Calculated properties

HSE gives the (10-10) surface of NbMoCo4 in P-3m1 (4.0 Å film) (remark: doubtful: it includes the strain energy of another functional's geometry) an E_surf of 2.53 J/m2. r²SCAN gives the (010) facet of monoclinic Zr2S3 in C2/m, No. 12 (film thickness 16.1 Å) an average nearest-neighbour interatomic distance of 2.516 angstrom, a film thickness t from the outermost nuclear positions of 14.64 angstrom and a minimum distance between any two atoms of 2.452 angstrom.